Within r²SCAN+rVV10, amorphous Ti48Al40Hf12 oxide (remark: a learned potential made the glass; this method failed its lab check; its conductivities tend to be low) is found to have a harmonic (Allen-Feldman) thermal conductivity at 600 K of 1.41 W/m-K.

amorphous Te-Ge-Si (26 at.% Ge and 7 at.% Si, balance Te) was studied in r²SCAN+rVV10 (remark: a learned potential made the glass; this method failed its lab check; its conductivities tend to be low), where its harmonic (Allen-Feldman) thermal conductivity at 100 K equals 0.122 W/m-K, its harmonic (Allen-Feldman) thermal conductivity at 150 K equals 0.126 W/m-K, its harmonic (Allen-Feldman) thermal conductivity at 200 K equals 0.128 W/m-K, its harmonic (Allen-Feldman) thermal conductivity at 250 K equals 0.129 W/m-K, its harmonic (Allen-Feldman) thermal conductivity at 400 K equals 0.129 W/m-K and its harmonic (Allen-Feldman) thermal conductivity at 500 K equals 0.130 W/m-K.

amorphous Se-As-Ge (35 at.% As and 23 at.% Ge, balance Se) was studied in r²SCAN+rVV10 (remark: a learned potential made the glass; this method failed its lab check; its conductivities tend to be low), where its harmonic (Allen-Feldman) thermal conductivity at 600 K equals 0.159 W/m-K.

amorphous tantalum silicon hafnium oxide (Si/(Ta+Si+Hf) = 0.28, Hf/(Ta+Si+Hf) = 0.2) was studied in r²SCAN+rVV10 (remark: a learned potential made the glass; this method failed its lab check; its conductivities tend to be low), where its harmonic (Allen-Feldman) thermal conductivity at 600 K equals 0.743 W/m-K.

Within r²SCAN+rVV10, amorphous Hf70Y30 oxynitride with 40% N (remark: a learned potential made the glass; this method failed its lab check; its conductivities tend to be low) is found to have a harmonic (Allen-Feldman) thermal conductivity at 100 K of 0.414 W/m-K, a harmonic (Allen-Feldman) thermal conductivity at 150 K of 0.553 W/m-K, a harmonic (Allen-Feldman) thermal conductivity at 200 K of 0.655 W/m-K, a harmonic (Allen-Feldman) thermal conductivity at 250 K of 0.729 W/m-K, a harmonic (Allen-Feldman) thermal conductivity at 400 K of 0.847 W/m-K and a harmonic (Allen-Feldman) thermal conductivity at 500 K of 0.883 W/m-K.

Within r²SCAN+rVV10, amorphous Ge36Sb34Te30 (remark: a learned potential made the glass; this method failed its lab check; its conductivities tend to be low) is found to have a harmonic (Allen-Feldman) thermal conductivity at 100 K of 0.158 W/m-K, a harmonic (Allen-Feldman) thermal conductivity at 150 K of 0.165 W/m-K, a harmonic (Allen-Feldman) thermal conductivity at 200 K of 0.168 W/m-K, a harmonic (Allen-Feldman) thermal conductivity at 250 K of 0.169 W/m-K, a harmonic (Allen-Feldman) thermal conductivity at 400 K of 0.171 W/m-K and a harmonic (Allen-Feldman) thermal conductivity at 500 K of 0.171 W/m-K.

Within r²SCAN+rVV10, amorphous titanium niobium oxide (Nb/(Ti+Nb) = 0.43) (remark: a learned potential made the glass; this method failed its lab check; its conductivities tend to be low) is found to have a harmonic (Allen-Feldman) thermal conductivity at 600 K of 1.14 W/m-K.

Within r²SCAN+rVV10, amorphous SiCaON (34.3 at.% Si, 3 at.% Ca, 45.2 at.% O and 17.6 at.% N) (remark: a learned potential made the glass; this method failed its lab check; its conductivities tend to be low) is found to have a harmonic (Allen-Feldman) thermal conductivity at 100 K of 0.432 W/m-K, a harmonic (Allen-Feldman) thermal conductivity at 150 K of 0.629 W/m-K, a harmonic (Allen-Feldman) thermal conductivity at 200 K of 0.772 W/m-K, a harmonic (Allen-Feldman) thermal conductivity at 250 K of 0.876 W/m-K, a harmonic (Allen-Feldman) thermal conductivity at 400 K of 1.06 W/m-K and a harmonic (Allen-Feldman) thermal conductivity at 500 K of 1.13 W/m-K.

amorphous (In$_{0.95}$Ga$_{0.05}$)$_{2}$O$_{3}$ was studied in r²SCAN+rVV10 (remark: a learned potential made the glass; this method failed its lab check; its conductivities tend to be low), where its harmonic (Allen-Feldman) thermal conductivity at 100 K equals 0.440 W/m-K, its harmonic (Allen-Feldman) thermal conductivity at 150 K equals 0.574 W/m-K, its harmonic (Allen-Feldman) thermal conductivity at 200 K equals 0.665 W/m-K, its harmonic (Allen-Feldman) thermal conductivity at 250 K equals 0.728 W/m-K, its harmonic (Allen-Feldman) thermal conductivity at 400 K equals 0.821 W/m-K and its harmonic (Allen-Feldman) thermal conductivity at 500 K equals 0.848 W/m-K.

Within r²SCAN+rVV10, amorphous SiZrLaON (26.5 at.% Si, 7.6 at.% Zr, 6 at.% La, 24.5 at.% O and 35.3 at.% N) (remark: a learned potential made the glass; this method failed its lab check; its conductivities tend to be low) is found to have a harmonic (Allen-Feldman) thermal conductivity at 600 K of 0.986 W/m-K.

Within r²SCAN+rVV10, amorphous hafnium yttrium aluminum titanium oxide (Y/(Hf+Y+Al+Ti) = 0.24, Al/(Hf+Y+Al+Ti) = 0.11, Ti/(Hf+Y+Al+Ti) = 0.11) (remark: a learned potential made the glass; this method failed its lab check; its conductivities tend to be low) is found to have a harmonic (Allen-Feldman) thermal conductivity at 600 K of 1.00 W/m-K.

amorphous Ge31Se46S23 was studied in r²SCAN+rVV10 (remark: a learned potential made the glass; this method failed its lab check; its conductivities tend to be low), where its harmonic (Allen-Feldman) thermal conductivity at 100 K equals 0.128 W/m-K, its harmonic (Allen-Feldman) thermal conductivity at 150 K equals 0.138 W/m-K, its harmonic (Allen-Feldman) thermal conductivity at 200 K equals 0.143 W/m-K, its harmonic (Allen-Feldman) thermal conductivity at 250 K equals 0.146 W/m-K, its harmonic (Allen-Feldman) thermal conductivity at 400 K equals 0.149 W/m-K and its harmonic (Allen-Feldman) thermal conductivity at 500 K equals 0.150 W/m-K.